Simulation summary

[r²SCAN] α-Al2O3 (space group R-3c), interstitial O next to interstitial O, charge 0, C2 symmetry (remark: the structure may be metastable in r2SCAN): bond length O-O (the 2nd shortest at the defect) = 1.370 Å, smallest bond length r(O–O) in the defect center = 1.370 Å, net μ_spin = 0 μ_B
[HSE06 at r²SCAN's lattice] monoclinic HfO2 (space group P21/c), Sn on Hf's site next to interstitial O, charge +2, C1 symmetry: smallest bond length r(O–O) in the defect center = 1.418 Å
[PBEsol at r²SCAN's lattice] α-quartz SiO2 (space group P3221), interstitial O next to interstitial O, charge +1, C1 but nearly C2 symmetry: O–O bond length at the defect = 1.176 Å
[r²SCAN+rVV10] surface-hydroxylated m-ZrO₂(-111) (4.5 OH_br/nm²), O atom (in C9H17N2O3Zr; bonded to 2 O) of the adsorbed product of the step O-Zr(C5H5)(NMe2)2* + O3 → O-Zr(NMe2)2(C5H5O3)* (earlier: ZrCp(NMe2)3 binds at O-H and loses NMe2 as HNMe2), coverage 0.75 per nm² (remark: the product may have lower forms): d(O–O) = 1.43 Å, height along the surface normal, measured from the adsorbate-free slab's topmost heavy atom = 5.2 Å